Simulation summary

At the transition-state theory on r2SCAN+rVV10 level, the reaction [C6H5O]* + HfCl4 → Cl* + [C6H5O]HfCl3 at a full inhibitor layer of phenol (bound by phenol → C6H5O* + ½ H2; 4.7 per nm²), less one molecule per cell, on clean Cu(111) surface (1.48 nm² supercell, gas pressure 10 Pa) (remark: not checked against measurements; no saddle was found; the products lie above the transition state; with estimated vibrations) shows a log10 of the net rate per site in s⁻¹, ignoring competing reactions (150 °C) of 4.2, a log10 of the net rate per site in s⁻¹, ignoring competing reactions (250 °C) of 4.1 and a log10 of the net rate per site in s⁻¹, ignoring competing reactions (350 °C) of 4.1.